Formula; Space group; System; Method; Remark; Result; measured
spinel LiTi2O4; Fd-3m; -0.75% biaxial strain in the (001) plane; PBEsol; -; "D_calc 3.820 g/cm^3; nearest-neighbor distance averaged over all atoms 1.981 Å; minimum first-shell coordination distance d_min of Li 1.978 Å; longest Li–neighbour distance in the first coordination sphere 1.978 Å; out-of-plane strain normal to (001) 0.761 %"; -
La2ScTi; Pmm2; -; LDA; -; "D_calc 6.148 g/cm^3; nearest-neighbor distance averaged over all atoms 3.120 Å; lattice constant a 3.296 Å; b-axis lattice constant 5.240 Å; lattice constant c 5.795 Å; Ti-site bond length averaged over the 12 nearest neighbours 3.260 Å"; -
lanthanum niobate; Cmmm, no. 65; -; PBE; -; "D_calc 5.469 g/cm^3; nearest-neighbor distance averaged over all atoms 2.059 Å; lattice constant a 7.267 Å; b-axis lattice constant 7.475 Å; lattice constant c 3.307 Å; La-site bond length averaged over the 6 nearest neighbours 2.401 Å"; LaNbO4 (monoclinic, C2/c): density = 5.906 g/cm³ (powder, X-ray density, XRD unit cell)
Al₃CuIrPt; P4mm, no. 99; -; PBEsol; -; "D_calc 10.83 g/cm^3; nearest-neighbor distance averaged over all atoms 2.594 Å; lattice constant a 3.022 Å; lattice constant c 8.929 Å; Cu-site bond length averaged over the 8 nearest neighbours 2.577 Å"; -
Al2PAs; P3m1; -; LDA; -; "D_calc 3.133 g/cm^3; nearest-neighbor distance averaged over all atoms 2.384 Å; lattice constant a 3.904 Å; lattice constant c 19.26 Å; Al-site bond length averaged over the 4 nearest neighbours 2.397 Å"; -
Ni2AgIn3; Cmmm; -; r2SCAN; -; "D_calc 8.400 g/cm^3; nearest-neighbor distance averaged over all atoms 2.659 Å; lattice constant a 5.608 Å; b-axis lattice constant 9.107 Å; lattice constant c 4.411 Å; Ag-site bond length averaged over the 10 nearest neighbours 2.775 Å"; -
Hf6WGa2; P-62m; -; PBEsol; -; "D_calc 13.15 g/cm^3; nearest-neighbor distance averaged over all atoms 2.785 Å; lattice constant a 7.448 Å; lattice constant c 3.665 Å; W-site bond length averaged over the 6 nearest neighbours 2.679 Å"; -
NiAl9; P-6m2; -; r2SCAN; -; "D_calc 3.299 g/cm^3; nearest-neighbor distance averaged over all atoms 2.696 Å; lattice constant a 2.803 Å; lattice constant c 22.31 Å; Al-site bond length averaged over the 12 nearest neighbours 2.798 Å"; -
Al₃Pt; R-3m, no. 166; -; r2SCAN; -; "D_calc 7.362 g/cm^3; nearest-neighbor distance averaged over all atoms 2.639 Å; lattice constant a 2.942 Å; lattice constant c 24.91 Å; Pt-site bond length averaged over the 6 nearest neighbours 2.594 Å"; -
Ge2SnTiO6; P4/mmm; -; PBEsol; -; "D_calc 5.602 g/cm^3; nearest-neighbor distance averaged over all atoms 2.086 Å; lattice constant a 3.933 Å; lattice constant c 7.814 Å; Ge-site bond length averaged over the 12 nearest neighbours 2.776 Å"; -
AlGaO₃; R-3c, no. 167; -; PBE; -; "D_calc 5.046 g/cm^3; nearest-neighbor distance averaged over all atoms 1.861 Å; lattice constant a 4.996 Å; lattice constant c 13.22 Å; Ga-site bond length averaged over the 12 nearest neighbours 2.589 Å"; -
tungsten; Im-3m, no. 229; -; PBE; -; "D_calc 18.93 g/cm^3; nearest-neighbor distance averaged over all atoms 2.756 Å; lattice constant a 3.183 Å; W-site bond length averaged over the 8 nearest neighbours 2.756 Å"; density = 19.25 g/cm³ (near STP), a = 3.155 Å (bcc)
GaLi₂Pd; F-43m, no. 216; -; PBEsol; -; "D_calc 5.736 g/cm^3; nearest-neighbor distance averaged over all atoms 2.614 Å; lattice constant a 6.037 Å; Pd-site bond length averaged over the 8 nearest neighbours 2.614 Å"; -
copper aluminum ditelluride; R-3m, no. 166; -; PBE; -; "D_calc 6.308 g/cm^3; nearest-neighbor distance averaged over all atoms 2.825 Å; lattice constant a 4.015 Å; lattice constant c 19.55 Å; Cu-site bond length averaged over the 6 nearest neighbours 2.817 Å"; CuAlTe2 (chalcopyrite, I-42d): density = 5.47 g/cm³ (298 K)
AlGa₂P₃; Cm, no. 8; -; PBE; -; "D_calc 3.439 g/cm^3; nearest-neighbor distance averaged over all atoms 2.381 Å; lattice constant a 14.45 Å; b-axis lattice constant 3.884 Å; lattice constant c 9.277 Å; angle between the a and c axes of the conventional cell 105.8 deg"; -
AlGa₂O₆Sc; R-3, no. 148; -; PBEsol; -; "D_calc 4.971 g/cm^3; nearest-neighbor distance averaged over all atoms 1.923 Å; lattice constant a 5.112 Å; lattice constant c 13.61 Å; Ga-site bond length averaged over the 6 nearest neighbours 2.045 Å"; -
FeIn₂O₆Ru; R3, no. 146; -; PBEsol; -; "D_calc 7.074 g/cm^3; nearest-neighbor distance averaged over all atoms 2.017 Å; lattice constant a 5.347 Å; lattice constant c 13.72 Å; In-site bond length averaged over the 6 nearest neighbours 2.205 Å"; -
AlAs₂In; P-3m1, no. 164; -; rVV10; -; "D_calc 4.571 g/cm^3; nearest-neighbor distance averaged over all atoms 2.629 Å; lattice constant a 4.037 Å; lattice constant c 15.01 Å; In-site bond length averaged over the 4 nearest neighbours 2.892 Å"; -
Zr2GeO6; P-3m1; -; r2SCAN; -; "D_calc 6.256 g/cm^3; nearest-neighbor distance averaged over all atoms 2.083 Å; lattice constant a 3.560 Å; lattice constant c 8.490 Å; Ge-site bond length averaged over the 8 nearest neighbours 2.088 Å"; -
CuHfO₆ScTi; R3, no. 146; -; PBE; -; "D_calc 6.087 g/cm^3; nearest-neighbor distance averaged over all atoms 1.986 Å; lattice constant a 5.263 Å; lattice constant c 14.70 Å; Sc-site bond length averaged over the 6 nearest neighbours 2.158 Å"; -
AlN₂Y; C2/m, no. 12; -; PBE; -; "D_calc 4.214 g/cm^3; nearest-neighbor distance averaged over all atoms 1.958 Å; lattice constant a 11.62 Å; b-axis lattice constant 3.481 Å; lattice constant c 6.506 Å; angle between the a and c axes of the conventional cell 120.4 deg"; -
AgMn; R-3m, no. 166; -; PBEsol; not the ground state; "D_calc 8.748 g/cm^3; nearest-neighbor distance averaged over all atoms 2.783 Å; lattice constant a 2.808 Å; lattice constant c 13.57 Å; Ag-site bond length averaged over the 12 nearest neighbours 2.796 Å"; -
CNNbV; R3m, no. 160; -; PBE; -; "D_calc 7.004 g/cm^3; nearest-neighbor distance averaged over all atoms 2.118 Å; lattice constant a 3.059 Å; lattice constant c 14.91 Å; V-site bond length averaged over the 6 nearest neighbours 2.128 Å"; -
rocksalt scandium nitride; -; biaxial ε_∥ = -1%, (001) plane; PBE; -; "D_calc 4.309 g/cm^3; nearest-neighbor distance averaged over all atoms 2.236 Å; minimum first-shell coordination distance d_min of N 2.236 Å; longest N–neighbour distance in the first coordination sphere 2.272 Å; out-of-plane strain normal to (001) 0.558 %"; unstrained ScN (cubic, Fm-3m): density = 4.21 g/cm³ (theoretical (fully dense) density)
CrZrN2Cl; F222; -; PBEsol; -; "D_calc 4.605 g/cm^3; nearest-neighbor distance averaged over all atoms 2.035 Å; lattice constant a 5.021 Å; b-axis lattice constant 5.087 Å; lattice constant c 11.67 Å; Cr-site bond length averaged over the 2 nearest neighbours 1.864 Å"; -
Nb₃S₄Se₄V; P3m1, no. 156; -; PBE+D3(BJ); -; "D_calc 5.511 g/cm^3; nearest-neighbor distance averaged over all atoms 2.491 Å; lattice constant a 3.332 Å; lattice constant c 24.25 Å; V-site bond length averaged over the 6 nearest neighbours 2.441 Å"; -
AlI₆InLi₂; Fm-3m, no. 225; -; PBE; -; "D_calc 3.555 g/cm^3; nearest-neighbor distance averaged over all atoms 3.111 Å; lattice constant a 11.97 Å; Al-site bond length averaged over the 6 nearest neighbours 2.775 Å"; -
Si₅Sn; I-4m2, no. 119; -; PBEsol; -; "D_calc 3.240 g/cm^3; nearest-neighbor distance averaged over all atoms 2.404 Å; lattice constant a 3.964 Å; lattice constant c 16.91 Å; Sn-site bond length averaged over the 4 nearest neighbours 2.545 Å"; -
Li₂NbO₆Ta; R-3, no. 148; R-3 atomic arrangement with 0% mixed pairs; PBE; -; "D_calc 5.542 g/cm^3; nearest-neighbor distance averaged over all atoms 1.960 Å; lattice constant a 5.250 Å; lattice constant c 28.90 Å"; -
HgZnTe2; R3m; -; LDA; -; "D_calc 7.147 g/cm^3; nearest-neighbor distance averaged over all atoms 2.654 Å; lattice constant a 4.403 Å; lattice constant c 21.64 Å; Hg-site bond length averaged over the 4 nearest neighbours 2.763 Å"; -
fluorite magnesium fluoride; Fm-3m, no. 225; -; PBE; -; "D_calc 3.302 g/cm^3; nearest-neighbor distance averaged over all atoms 2.167 Å; lattice constant a 5.004 Å; Mg-site bond length averaged over the 8 nearest neighbours 2.167 Å"; MgF2 (tetragonal, P42/mnm): density = 3.177 g/cm³ (single crystal, 298 K)
half-Heusler MgAuSn; F-43m; -1.2% uniaxial strain along [110]; PBEsol; -; "D_calc 8.577 g/cm^3; nearest-neighbor distance averaged over all atoms 2.769 Å; minimum first-shell coordination distance d_min of Sn 2.771 Å; longest Sn–neighbour distance in the first coordination sphere 2.780 Å; average strain perpendicular to the loading direction 0.374 %"; -